r²SCAN+rVV10 run on β-HfNBr, at 300 K finished: median group speed of heat-carrying modes in the direction of poorest heat conduction = 1.4 km s⁻¹, median τ of heat-carrying phonons along the direction of lowest κ = 100 ps
DFT-r2SCAN run on Li5TaO5 in No. 12, at 300 K finished: median group speed of heat-carrying modes in the direction of poorest heat conduction = 2.4 km s⁻¹, median τ of heat-carrying phonons along the direction of lowest κ = 8.7 ps
r²SCAN+U+rVV10 run on CoO2 in C2/m, at 600 K finished: median group speed of heat-carrying modes in the direction of poorest heat conduction = 1.5 km s⁻¹, median τ of heat-carrying phonons along the direction of lowest κ = 13 ps
r²SCAN+rVV10 run on Mg2Ga2Te2S3 in No. 164, at 300 K finished: median speed of the phonons responsible for heat conduction along the easiest heat-flow direction = 1.9 km s⁻¹, median phonon lifetime (heat-carrying modes, κ_max direction) = 15 ps
DFT-r2SCAN run on Mg2TaN3 in C2/c, at 600 K finished: median group speed of heat-carrying modes in the direction of poorest heat conduction = 2.4 km s⁻¹, median τ of heat-carrying phonons along the direction of lowest κ = 16 ps
DFT-r2SCAN run on ZnPtIrO6 in No. 163, at 300 K finished: median group speed of heat-carrying modes in the direction of poorest heat conduction = 1.6 km s⁻¹, median τ of heat-carrying phonons along the direction of lowest κ = 9.7 ps
r²SCAN+rVV10 run on YVSe4 in No. 2, at 600 K finished: median speed of the phonons responsible for heat conduction along the easiest heat-flow direction = 1.3 km s⁻¹, median phonon lifetime (heat-carrying modes, κ_max direction) = 9.5 ps
DFT-r2SCAN run on SrEr2S4 in No. 62, at 300 K finished: median speed of the phonons responsible for heat conduction along the easiest heat-flow direction = 1.6 km s⁻¹, median phonon lifetime (heat-carrying modes, κ_max direction) = 9.8 ps
r²SCAN+rVV10 run on SrGa2Se4 in No. 66, at 300 K finished: median group speed of heat-carrying modes in the direction of poorest heat conduction = 1.4 km s⁻¹, median τ of heat-carrying phonons along the direction of lowest κ = 16 ps
DFT-r2SCAN run on YAl3N4 in No. 8, at 300 K finished: median group speed of heat-carrying modes in the direction of poorest heat conduction = 2.6 km s⁻¹, median τ of heat-carrying phonons along the direction of lowest κ = 16 ps
DFT-r2SCAN run on CsPd2F5 in No. 74, at 300 K finished: median speed of the phonons responsible for heat conduction along the easiest heat-flow direction = 1.3 km s⁻¹, median phonon lifetime (heat-carrying modes, κ_max direction) = 2.5 ps
DFT-r2SCAN run on Ag2AlF5 in No. 71, at 300 K finished: median group speed of heat-carrying modes in the direction of poorest heat conduction = 1.4 km s⁻¹, median τ of heat-carrying phonons along the direction of lowest κ = 2.4 ps
r²SCAN+rVV10 run on EuAl2Se4 in No. 66, at 600 K finished: median speed of the phonons responsible for heat conduction along the easiest heat-flow direction = 1.5 km s⁻¹, median phonon lifetime (heat-carrying modes, κ_max direction) = 3.4 ps
r²SCAN+rVV10 run on TlV3O6(SeO3)2 in No. 173, at 600 K finished: median group speed of heat-carrying modes in the direction of poorest heat conduction = 1.0 km s⁻¹, median τ of heat-carrying phonons along the direction of lowest κ = 1.2 ps
DFT-r2SCAN run on Ti(PO4)F in No. 15, at 600 K finished: median speed of the phonons responsible for heat conduction along the easiest heat-flow direction = 3.3 km s⁻¹, median phonon lifetime (heat-carrying modes, κ_max direction) = 2.0 ps
r²SCAN+rVV10 run on Hg2GeO4 in Fddd, at 600 K finished: median speed of the phonons responsible for heat conduction along the easiest heat-flow direction = 1.7 km s⁻¹, median phonon lifetime (heat-carrying modes, κ_max direction) = 3.6 ps
DFT-r2SCAN run on stillwellite-type SrBPO5, at 300 K finished: median speed of the phonons responsible for heat conduction along the easiest heat-flow direction = 3.1 km s⁻¹, median phonon lifetime (heat-carrying modes, κ_max direction) = 0.88 ps
r²SCAN+rVV10 run on CrMoSe4 in No. 187, at 300 K finished: median speed of the phonons responsible for heat conduction along the easiest heat-flow direction = 2.3 km s⁻¹, median phonon lifetime (heat-carrying modes, κ_max direction) = 27 ps
r²SCAN+U run on SrMn4O8 in No. 12, at 600 K finished: median group speed of heat-carrying modes in the direction of poorest heat conduction = 2.6 km s⁻¹, median τ of heat-carrying phonons along the direction of lowest κ = 7.1 ps
DFT-r2SCAN run on MoPt2-type VPt2 in No. 71, at 600 K finished: median speed of the phonons responsible for heat conduction along the easiest heat-flow direction = 1.5 km s⁻¹, median phonon lifetime (heat-carrying modes, κ_max direction) = 3.4 ps
DFT-r2SCAN run on SrGa2S4 in I422, at 600 K finished: median group speed of heat-carrying modes in the direction of poorest heat conduction = 1.6 km s⁻¹, median τ of heat-carrying phonons along the direction of lowest κ = 4.5 ps
DFT-r2SCAN run on BiRuO4 in Pc, at 300 K finished: median group speed of heat-carrying modes in the direction of poorest heat conduction = 1.2 km s⁻¹, median τ of heat-carrying phonons along the direction of lowest κ = 4.4 ps
r²SCAN+rVV10 run on ZnSnSbAs in No. 160, at 600 K finished: median speed of the phonons responsible for heat conduction along the easiest heat-flow direction = 1.5 km s⁻¹, median phonon lifetime (heat-carrying modes, κ_max direction) = 30 ps
DFT-r2SCAN run on RbGeIO6 in No. 149, at 600 K finished: median speed of the phonons responsible for heat conduction along the easiest heat-flow direction = 2.2 km s⁻¹, median phonon lifetime (heat-carrying modes, κ_max direction) = 2.2 ps
DFT-r2SCAN run on ZnGeAsP in No. 160, at 300 K finished: median speed of the phonons responsible for heat conduction along the easiest heat-flow direction = 2.1 km s⁻¹, median phonon lifetime (heat-carrying modes, κ_max direction) = 60 ps
r²SCAN+rVV10 run on ordered W0.75Mo0.25S2 in No. 187, at 600 K finished: median group speed of heat-carrying modes in the direction of poorest heat conduction = 1.5 km s⁻¹, median τ of heat-carrying phonons along the direction of lowest κ = 120 ps
r²SCAN+rVV10 run on BiTeI in No. 156, at 600 K finished: median group speed of heat-carrying modes in the direction of poorest heat conduction = 0.81 km s⁻¹, median τ of heat-carrying phonons along the direction of lowest κ = 19 ps
DFT-r2SCAN run on Zn2MnPd2O8 in No. 12, at 600 K finished: median speed of the phonons responsible for heat conduction along the easiest heat-flow direction = 3.0 km s⁻¹, median phonon lifetime (heat-carrying modes, κ_max direction) = 7.1 ps
DFT-r2SCAN run on AgGeTeO6 in No. 15, at 600 K finished: median speed of the phonons responsible for heat conduction along the easiest heat-flow direction = 2.4 km s⁻¹, median phonon lifetime (heat-carrying modes, κ_max direction) = 7.0 ps
r²SCAN+rVV10 run on Al2Te2Se in No. 44, at 600 K finished: median speed of the phonons responsible for heat conduction along the easiest heat-flow direction = 1.5 km s⁻¹, median phonon lifetime (heat-carrying modes, κ_max direction) = 11 ps
DFT-r2SCAN run on SrCu3O4 in Cmmm, at 300 K finished: median speed of the phonons responsible for heat conduction along the easiest heat-flow direction = 2.8 km s⁻¹, median phonon lifetime (heat-carrying modes, κ_max direction) = 3.1 ps
r²SCAN+rVV10 run on Sb2Te3 in No. 164, at 300 K finished: median group speed of heat-carrying modes in the direction of poorest heat conduction = 1.0 km s⁻¹, median τ of heat-carrying phonons along the direction of lowest κ = 49 ps